DFT results

Task: estimate the r2SCAN result for SrRhBi2 in Immm.
Answer: specific surface energy of the easiest face in its most favourable termination 0.46 J m-2

Task: estimate the r2SCAN+rVV10 result for CaMgNi3B in P6/mmm.
Answer: specific surface energy of the easiest face in its most favourable termination 0.97 J m-2 and electron work function for the energetically most favorable surface orientation and termination 3.39 eV

Task: estimate the r2SCAN result for LaGa2 in P6/mmm.
Answer: specific surface energy of the easiest face in its most favourable termination 0.99 J m-2 and electron work function for the energetically most favorable surface orientation and termination 3.63 eV

Q: What does r2SCAN give for Y3MgAl2 in P-3m1?
A: The specific surface energy of the easiest face in its most favourable termination is 1.10 J m-2 and the electron work function for the energetically most favorable surface orientation and termination is 3.93 eV.